Computed values

Cu3Ir3V2 (space group P-6m2), in the unit cell of V2Ru3Ir3; HSE06; DOS within ~0.2 eV of E_F: 0.414 states/eV per atom
Mg4OSe3 (space group P-43m), in the unit cell of Mg4Te3O; HSE06; theoretical E_g: 1.59 eV